Computed values

mBEEF gives a (010) slab of Sc-Au-Ag compound Sc6Au5Ag (~7 Å thick ({110} of the parent cubic lattice), outermost Au replaced by Cu) an E_vac − EF of 3.41 eV.
DFT-HSE06 gives the nickel copper sulfide Ni3Cu3S8 [R-3m, no. 166] a density of states within about 0.4 eV of the Fermi energy of 0.472 states/eV per atom.
r2SCAN+rVV10 gives the neutral rhodium vacancy (VRh) (12-fold site) in Rh-Pt-Ga compound Rh3PtGa2 [P2/m, no. 10] (24-atom supercell, elemental reference states) (remark: doubtful: it includes the strain energy of another functional's geometry) an E_f of 1.40 eV.
r2SCAN+D3(BJ) predicts that In5Ga3Te2Se6 [P1] has a unit-cell parameter a of 4.006 Å, a b-axis length of 8.752 Å and a c of 13.82 Å.
SCAN+rVV10 predicts that KClF2 [R-3m, no. 166] has a calculated minimum direct band gap of 3.956 eV.
DFT-HSE06 predicts that a neutral zinc antisite on the silicon site (ZnSi) in Ag2ZnSiTe4 [I-42m, no. 121] (supercell of 32 atoms) has a calculated widest band gap in the vicinity of the Fermi level of 0.803 eV and a calculated energy gap between occupied and unoccupied states of 0.000 eV.
DFT-PBEsol predicts that the (110) surface plane of titanium selenide Ti2Se [C2/m, no. 12] (t_film = 9.8 Å) has an E_vac − EF of 3.58 eV.
HSEsol gives the (100) surface plane of HfPTe [Immm, no. 71] (t_film = 10.8 Å) a calculated minimum direct band gap of 0.417 eV.
DFT (LDA) gives the (110) surface of Heusler HfPd2Sn [Fm-3m] (11.5 Å film) (remark: doubtful: it includes the strain energy of another functional's geometry) a surface energy σ of 1.59 J/m^2.
DFT-r2SCAN predicts that Ge substituting for Al in NbPd2Al [P4/mmm] (1 in 8) has a unit-cell parameter a of 2.879 Å, a c of 7.306 Å, an average distance from the dopant site to its 12 nearest neighbors of 2.693 Å and a relative change in mean atomic volume of 0.323 %.
DFT (LDA) predicts that the (11-20) surface plane of magnesium lanthanum nickel phosphide MgLaNi2P2 [P-3m1, no. 164] (t_film = 7.9 Å) has an E_vac − EF of 3.91 eV.
DFT (LDA) predicts that W substituting for Ti in Ti2NbN3 [Immm] (under -2% of biaxial strain in the (010) plane, 25% W) has a density of states within about 0.4 eV of the Fermi energy of 0.385 states/eV per atom.
DFT-r2SCAN gives the (100) surface plane of tantalum molybdenum silicide Ta2MoSi2 [P4/mbm, no. 127] (t_film = 13.1 Å) a surface energy σ of 2.53 J/m^2.
MACE-MPA-0 (machine-learned potential) gives the neutral lead vacancy (VPb) (site 3 of 3) in lead tin sulfide Pb5SnS6 [C2/m, no. 12] (36-atom supercell, elemental reference states) an E_f of 1.27 eV.
BEEF-vdW predicts that the neutral rhodium vacancy (VRh) (5-fold site) in Ca-Rh-Pt-Sn compound Ca2Rh3PtSn4 [P-4m2, no. 115] (30-atom supercell, elemental reference states) (remark: doubtful: it includes the strain energy of another functional's geometry) has an E_f of 0.79 eV.
DFT-HSE06 gives Ta3TiC2Sn2 [P3m1, no. 156] a density of states within about 0.4 eV of the Fermi energy of 0.375 states/eV per atom.